Task: estimate the r2SCAN meta-GGA result for Pt7ZnSi2 [I4/mmm].
Answer: electric field gradient V_zz at Zn 0.29 ×10²¹ V/m², asymmetry parameter of the electric field gradient at Zn 0.00, size of the Zn NMR quadrupolar coupling C_Q 0.861 MHz, highest pure quadrupole resonance frequency of zinc 0.258 MHz, electric field gradient V_zz at Si 0.55 ×10²¹ V/m² and asymmetry parameter of the electric field gradient at Si 0.00

Q: What does r2SCAN+U give for Pu4Cl5F4 [I4/m]?
A: The average Bader charge of Pu is 1.79 e, the average Bader charge of Cl is -0.78 e and the average Bader charge of F is -0.82 e.

Q: What does HSE06 hybrid DFT give for Sb2Se [P-3m1]?
A: The theoretical band gap in the presence of spin-orbit coupling is 0.07 eV.

Task: estimate the r2SCAN+rVV10 result for Cs2LiCmAt6 [Fm-3m].
Answer: average Bader charge of Cs 0.84 e, average Bader charge of Li 0.90 e, average Bader charge of Cm 1.68 e and average Bader charge of At -0.71 e

Q: What does r2SCAN+rVV10 give for K2TlInI4 [P2/m]?
A: The theoretical band gap is 2.88 eV.

Q: What does r2SCAN meta-GGA give for Cu4AuZn [P21/m]?
A: The imaginary dielectric function ε_2 (interband only) at 3 eV is 6.8 and the imaginary dielectric function ε_2 (interband only) at 5 eV is 5.6.

Q: What does r2SCAN+rVV10 give for C8H16Au2N8Ni [C2/m]?
A: The slope of E_g versus pressure is -312 meV/GPa, the theoretical band gap volume deformation potential is 3.71 eV, the theoretical slope of the minimum direct gap vs. ln(V/V_0) is 3.71 eV, the volume dependence of the magnetic moment, ∂ln m/∂ln V is 0.02 and the bulk modulus B is 11.9 GPa.

Q: What does r2SCAN meta-GGA give for Sc6As3P2Se [C2/m]?
A: The elastic tensor component C44 is 86.9 GPa, the elastic tensor component C55 is 59.7 GPa, the elastic tensor component C66 is 56.7 GPa, the elastic tensor component C15 is 14.0 GPa, the elastic tensor component C25 is -7.7 GPa and the elastic tensor component C35 is -6.1 GPa.

Q: What does r2SCAN meta-GGA give for Nb2V3W [R-3m]?
A: The unscreened free-carrier plasma energy ħω_p is 3.20 eV, the unscreened plasma energy (minimum over polarisation directions) is 2.90 eV, the lowest plasmon excitation energy is 10.32 eV, the solar absorptance of an opaque sample is 39 %, the daylight transmittance of a 10 nm film is 11 % and the hyperbolic bandwidth is 0.00 eV.

Q: What does r2SCAN+U give for mullite-type Bi2Fe2Al2O9?
A: The Fe spin moment magnitude (with SOC) is 3.97 μ_B.

Q: What does r2SCAN+rVV10 give for WMo2Te6 [P-6m2]?
A: The Te 5p orbital occupancy per atom is 4.1 and the band center ε_5p − E_VBM of occupied Te states is -3.12 eV.

Task: estimate the r2SCAN+rVV10 result for LiHgSBr [Pmma].
Answer: density-of-states mass m_d* for holes 3.7 m_0, effective density of states for holes at T = 300 K 1.8e+20 cm⁻³ and energy separation between the two highest valence bands 0.00 eV

Q: What does r2SCAN+U give for rubidium iron diphosphate [P2_1/c]?
A: The elastic tensor component C44 is 29.3 GPa, the elastic tensor component C55 is 37.9 GPa, the elastic tensor component C66 is 56.7 GPa, the elastic tensor component C15 is 0.7 GPa, the elastic tensor component C25 is 5.7 GPa and the elastic tensor component C35 is 0.4 GPa.

Q: What does r2SCAN+rVV10 give for C18H20Cl6N2O2Pt [P-1]?
A: The C 2p orbital occupancy per atom is 2.8, the band center ε_2p − E_VBM of occupied C states is -4.61 eV, the O 2p orbital occupancy per atom is 5.0, the band center ε_2p − E_VBM of occupied O states is -3.85 eV, the Cl 3p orbital occupancy per atom is 5.4 and the band center ε_3p − E_VBM of occupied Cl states is -1.47 eV.

Q: What does r2SCAN+rVV10 give for C5H7Cl4N2Sb [P21/c]?
A: The electric field gradient V_zz at Sb is -20.0 ×10²¹ V/m², the asymmetry parameter of the electric field gradient at Sb is 0.27, the size of the Sb NMR quadrupolar coupling C_Q is 263 MHz and the highest pure quadrupole resonance frequency of antimony is 77.8 MHz.

Task: estimate the r2SCAN meta-GGA result for Hf5Ge3 [P6_3/mcm].
Answer: Fermi-level density of states g(E_F) in the presence of SOC 0.39 per eV per atom